First-principles data

Within PW91, Mn7PtPd6 [P4/mmm] is found to have a mean density of states in a window of roughly ±0.4 eV centred on E_F of 0.424 states/eV per atom, a degree of spin polarisation around E_F of -32.57 % and a largest single-site spin moment (m_max) of 4.083 μB. Within PBEsol, LaYNi2S6 [P4/mmm] is found to have a mean density of states in a window of roughly ±0.2 eV centred on E_F of 0.570 states/eV per atom. Ba2LaTaO6 [C2/m] (-1% biaxial strain in the (001) plane) was studied in PBEsol0, where its calculated smallest direct gap equals 5.915 eV. Na2TaNbO6 [Amm2] (+1.6% uniaxial strain along [010]) was studied in PBE, where its maximum first-shell Ta–neighbour separation r_max equals 2.096 angstrom and its strain averaged over the two transverse directions equals -0.429 %. Cu3Al5 [Pm] was studied in LDA, where its calculated band gap E_g equals 0.00 eV. Within PBE0@PBE, InGaPAs [Pmm2] is found to have a calculated band gap E_g of 1.65 eV. A sheet of CrOBr (+1.5% biaxial strain in its plane) was studied in PBE+U, where its calculated band gap E_g equals 1.08 eV. Within rSCAN, CdS [P-6m2] is found to have a mean density of states in a window of roughly ±0.4 eV centred on E_F of 0.105 states/eV per atom. EuVSi3 [P6_3/mmc] was studied in PBE+U, where its formation enthalpy equals -0.40 eV/atom. Within r2SCAN+rVV10, β-K2CO3 [C2/c] (+1.5% uniaxial strain along [010]) is found to have a calculated smallest direct gap of 4.543 eV. Within LDA+U, HfTiSi2O8 [I-4m2] is found to have a calculated smallest direct gap of 2.977 eV. Ni3Ir [Pmm2] (on the lattice of Ru3Ir) was studied in PBEsol, where its mean density of states in a window of roughly ±0.2 eV centred on E_F equals 1.924 states/eV per atom, its ⟨v_F⟩ equals 1.691 10⁵ m/s, its degree of spin polarisation around E_F equals -55.30 % and its largest single-site spin moment (m_max) equals 0.847 μB.